Calculated properties

iron(II,III) oxide (space group #40)
functional: r²SCAN+U
density: 5.04 g/cm^3
E_hull (compound itself excluded from the hull): 39 meV atom⁻¹
measured: Fe3O4 (inverse spinel, Fd-3m): density = 5.2 g/cm³